First-principles data

SiO adsorbed on Si-terminated Mo₃Si(110) precovered with 11.8 O per nm², surface cell area 1.35 nm²; rev-vdW-DF2 (remark: the surface itself rearranges; the layer rearranges into a higher form than its reference, and a lower one may exist; the layer has a lower arrangement that the search missed); shortest O–Si bond length between adsorbate and surface: 1.65 Å; minimum Si-Si bond length between adsorbate and surface: 2.36 Å; shortest Si–Mo bond length between adsorbate and surface: 2.87 Å; internal O-Si bond length of the adsorbate: 1.70 Å
atomic O adsorbed on Si-terminated tetragonal MoSi2(112) precovered with 9.7 CO per nm², 1.24 nm² cell; rev-vdW-DF2 (remark: the surface itself rearranges; an adsorbed state may be short-lived; the layer has a lower arrangement that the search missed; may include a further rebuilding of the surface); shortest O–Si bond length between adsorbate and surface: 1.70 Å